First-principles data

Calculations on the (100) surface plane of tetragonal Zr-Ti-Sn compound ZrTiSn in I4/mmm (7.9 Å thin film) with DFT (PBEsol) yield a N(E) within ~0.2 eV of EF of 1.141 states/eV per atom, a degree of spin polarisation around EF of -0.04 % and a largest single-site spin moment (m_max) of 0.903 μB.
Calculations on La2RhAs2 in P63/mmc with DFT (PBEsol) yield a N(E) within ~0.2 eV of EF of 0.694 states/eV per atom.
With r2SCAN meta-GGA, we obtain for tetragonal Ta-Ir compound Ta4Ir in I4/m a N(E) within ~0.2 eV of EF of 0.557 states/eV per atom.
Calculations on the (10-10) surface plane of trigonal Fe-Co-Ni compound FeCoNi2 in P-3m1 (4.3 Å thin film) with DFT (PBEsol) yield a N(E) within ~0.2 eV of EF of 1.231 states/eV per atom, a degree of spin polarisation around EF of -71.06 % and a largest single-site spin moment (m_max) of 2.742 μB.
With DFT (PBEsol), we obtain for a (100) film of calcium tin selenide (CaSn4Se6) (film thickness ~9 Å, plane indexed on the ordered lattice, S replacing the outermost Se atoms) a N(E) within ~0.2 eV of EF of 0.486 states/eV per atom.
Calculations on the (110) surface plane of tetragonal Fe-Pt-Pd-Ni compound Fe5PtPdNi3 in P4mm (3.7 Å thin film) with PBEsol+SOC yield a N(E) within ~0.2 eV of EF of 1.086 states/eV per atom, a largest single-site spin moment (m_max) of 3.040 μB and a maximum absolute m_orb over all atomic sites of 0.083 μB.
With r²SCAN+rVV10, we obtain for the (100) surface plane of orthorhombic niobium cobalt phosphide (NbCoP) in Pnma (9.1 Å thin film) a N(E) within ~0.2 eV of EF of 0.842 states/eV per atom.
With DFT (PBEsol), we obtain for CaRuBN in P4/nmm a N(E) within ~0.2 eV of EF of 0.507 states/eV per atom, a G_Hill of 57.93 GPa, a Hill Young's modulus EH of 154.7 GPa, an elastic stiffness coefficient c11 of 227.7 GPa, an elastic stiffness coefficient c12 of 173.0 GPa and an elastic stiffness coefficient c13 of 78.68 GPa.